| Compound | Case | Method | Remark | E_seg vs. substitutional solute in bulk WSi2 (E_seg < 0: segregation favored) [eV] |
|---|---|---|---|---|
| Ti substitution for W at the (112)[1-10] symmetric tilt GB in C11b-type WSi2 | substituting on the most open W site, one solute atom per 0.82 nm² | r2SCAN meta-GGA | not checked against measurements | -0.88 |